Formula & Space group & Functional & Result \\
\hline
MgIn6Ga & P4/mmm & DFT (r2SCAN) & interband part of Im ε(ω) at a photon energy of 3 eV 4.3; interband part of Im ε(ω) at a photon energy of 5 eV 0.91 \\
Ba2Rh2In3 & C2/m & DFT (r2SCAN) & mean Bader charge on barium atoms 1.14 e; mean Bader charge on rhodium atoms -1.05 e; mean Bader charge on indium atoms -0.06 e \\